Computed values

Formula & Case & Functional & Remark & Result \\
\hline
NH2NH adsorbed on Ru(0001) precovered with 1.9 chd per nm² & 1.59 nm² cell, chd: 1,3-cyclohexadiene & r²SCAN+rVV10//rev-vdW-DF2 & the same calculation in rev-vdW-DF2 missed its lab check on clean surfaces & formation energy ΔE$_f$ with respect to gaseous NH$_3$ and H$_2$ 0.46 eV \\
single N-for-O substitution in a low-density model of amorphous InGaZnO$_4$ at 5.53 g/cm³ & O site, original bond lengths 1.98 Å (Zn) and 2.15, 2.40, 2.40 Å (In), Fermi energy at the CBM, relative to ½N$_2$ and ½O$_2$ & DD-PBE0 & a learned potential made the glass; not checked against measurements, and a related check on crystals missed; a single hole may be bound too weakly; one site in one model & formation energy in charge state 0 4.62 eV \\
N(ads) on Mo(321) predosed with C to 9.0 atoms per nm² & surface cell area 1.11 nm² & rev-vdW-DF2 & this method missed its lab check on clean surfaces; the surface itself rearranges; the search may have missed a lower arrangement of the layer; may include a further rebuilding of the surface & formation energy ΔE$_f$ with respect to gaseous NH$_3$ and H$_2$ -0.49 eV; change in adsorption energy relative to the clean surface (positive = weaker binding) 0.36 eV \\